DFT results

Task: estimate the HSE06 (partly with r²SCAN force constants) + T-matrix and Boltzmann transport result for the point defect Cl_C in 4H-SiC (4H phase, 1×10²⁰ cm⁻³ defects on C h sites, charge state -1, without free-carrier scattering) (remark: the same calculation in r2SCAN missed its lab check on dopants that give free carriers; from a small supercell, whose images affect the defect strongly).
Answer: average phonon-defect relaxation rate 1/τ at 2 THz, mass mismatch only 0.052 ns⁻¹, average phonon-defect relaxation rate 1/τ at 3 THz, mass mismatch only 0.28 ns⁻¹, average phonon-defect relaxation rate 1/τ at 4 THz, mass mismatch only 1.0 ns⁻¹, average phonon-defect relaxation rate 1/τ at 6 THz, mass mismatch only 8.0 ns⁻¹, average phonon-defect relaxation rate 1/τ at 8 THz, mass mismatch only 47 ns⁻¹ and average phonon-defect relaxation rate 1/τ at 12 THz, mass mismatch only 22 ns⁻¹

Task: estimate the PBEsol (partly with r²SCAN force constants) + T-matrix and Boltzmann transport result for N on O's site in wurtzite ZnO (space group P63mc) (charge +1, 2 unpaired electrons, no free-carrier scattering, 1e20 defects/cm³) (remark: the same calculation in r2SCAN missed its lab check on dopants that give free carriers; leaves out scattering by the defect's spin or reorientation; from a small supercell, whose images affect the defect strongly; sensitive to a small gap between the defect's levels).
Answer: average phonon-defect relaxation rate 1/τ at 1.5 THz, mass mismatch only 0.00077 ns⁻¹, average phonon-defect relaxation rate 1/τ at 2 THz, mass mismatch only 0.0024 ns⁻¹, average phonon-defect relaxation rate 1/τ at 3 THz, mass mismatch only 0.019 ns⁻¹ and average phonon-defect relaxation rate 1/τ at 4 THz, mass mismatch only 0.015 ns⁻¹

Task: estimate the HSE06 (partly with r²SCAN force constants) + T-matrix and Boltzmann transport result for Nb on Ga's site in β-Ga2O3 (space group C2/m) (octahedral Ga site, charge +1, 1 unpaired electron, no free-carrier scattering, 1e20 defects/cm³) (remark: the same calculation in r2SCAN missed its lab check on dopants that give free carriers; leaves out scattering by the defect's spin or reorientation).
Answer: average phonon-defect relaxation rate 1/τ at 1.5 THz, mass mismatch only 0.052 ns⁻¹, average phonon-defect relaxation rate 1/τ at 2 THz, mass mismatch only 0.21 ns⁻¹, average phonon-defect relaxation rate 1/τ at 3 THz, mass mismatch only 1.6 ns⁻¹, average phonon-defect relaxation rate 1/τ at 4 THz, mass mismatch only 9.7 ns⁻¹ and average phonon-defect relaxation rate 1/τ at 6 THz, mass mismatch only 6.3 ns⁻¹

Task: estimate the HSE06 (partly with r²SCAN force constants) + T-matrix and Boltzmann transport result for the point defect Ni_Al in AlAs (1×10^20 uncharged defects per cm³, each with 3 unpaired electrons) (remark: the same calculation in r2SCAN missed its lab check; leaves out scattering by the defect's spin or reorientation).
Answer: average phonon-defect relaxation rate 1/τ at 0.5 THz, mass mismatch only 0.0029 ns⁻¹, average phonon-defect relaxation rate 1/τ at 1 THz, mass mismatch only 0.055 ns⁻¹, average phonon-defect relaxation rate 1/τ at 1.5 THz, mass mismatch only 0.39 ns⁻¹, average phonon-defect relaxation rate 1/τ at 2 THz, mass mismatch only 2.3 ns⁻¹, average phonon-defect relaxation rate 1/τ at 3 THz, mass mismatch only 15 ns⁻¹ and average phonon-defect relaxation rate 1/τ at 4 THz, mass mismatch only 8.9 ns⁻¹

Task: estimate the r²SCAN + T-matrix and Boltzmann transport result for the point defect Ir_Ge in Ge (charge-neutral paramagnetic centers with 1 unpaired electron, N_def = 1×10^20 cm^-3) (remark: this method missed its lab check; leaves out scattering by the defect's spin or reorientation).
Answer: average phonon-defect relaxation rate 1/τ at 0.5 THz, mass mismatch only 0.032 ns⁻¹, average phonon-defect relaxation rate 1/τ at 1 THz, mass mismatch only 0.74 ns⁻¹, average phonon-defect relaxation rate 1/τ at 1.5 THz, mass mismatch only 10 ns⁻¹, average phonon-defect relaxation rate 1/τ at 2 THz, mass mismatch only 63 ns⁻¹, average phonon-defect relaxation rate 1/τ at 3 THz, mass mismatch only 23 ns⁻¹ and average phonon-defect relaxation rate 1/τ at 4 THz, mass mismatch only 9.4 ns⁻¹

Q: What does HSE06 (partly with r²SCAN force constants) + T-matrix and Boltzmann transport give for the point defect Ti_B in zincblende BAs (net charge -1, 2 unpaired e⁻, Ti relaxes off-site to a V-Ti_i-like complex, 1E20 defects/cc, no scattering by free electrons or holes) (remark: the same calculation in r2SCAN missed its lab check on dopants that give free carriers; leaves out scattering by the defect's spin or reorientation; from a small supercell, whose images affect the defect strongly)?
A: The average phonon-defect relaxation rate 1/τ at 1.5 THz, mass mismatch only is 0.056 ns⁻¹, the average phonon-defect relaxation rate 1/τ at 2 THz, mass mismatch only is 0.20 ns⁻¹, the average phonon-defect relaxation rate 1/τ at 3 THz, mass mismatch only is 1.4 ns⁻¹, the average phonon-defect relaxation rate 1/τ at 4 THz, mass mismatch only is 9.2 ns⁻¹, the average phonon-defect relaxation rate 1/τ at 6 THz, mass mismatch only is 13 ns⁻¹ and the average phonon-defect relaxation rate 1/τ at 8 THz, mass mismatch only is 4.7 ns⁻¹.

Task: estimate the r²SCAN + T-matrix and Boltzmann transport result for the point defect Sn_P in B3 AlP (charge state +1, 2 unpaired electrons, free-carrier scattering neglected, defect concentration 1 × 10²⁰ cm⁻³) (remark: this method missed its lab check on dopants that give free carriers; leaves out scattering by the defect's spin or reorientation; rough, as its electronic state depends on the k-points).
Answer: average phonon-defect relaxation rate 1/τ at 1 THz, mass mismatch only 0.42 ns⁻¹, average phonon-defect relaxation rate 1/τ at 1.5 THz, mass mismatch only 3.0 ns⁻¹, average phonon-defect relaxation rate 1/τ at 2 THz, mass mismatch only 17 ns⁻¹, average phonon-defect relaxation rate 1/τ at 3 THz, mass mismatch only 220 ns⁻¹, average phonon-defect relaxation rate 1/τ at 4 THz, mass mismatch only 76 ns⁻¹ and average phonon-defect relaxation rate 1/τ at 6 THz, mass mismatch only 51 ns⁻¹

Q: What does r²SCAN + T-matrix and Boltzmann transport give for the point defect Y_Ga in ZnInGaO₄ (space group R3m, #160) (ordered model, charge q = 0, n_def = 1×10²⁰ cm⁻³) (remark: this method missed its lab check; the real, disordered material conducts heat much less well)?
A: The average phonon-defect relaxation rate 1/τ at 1.5 THz, mass mismatch only is 0.045 ns⁻¹.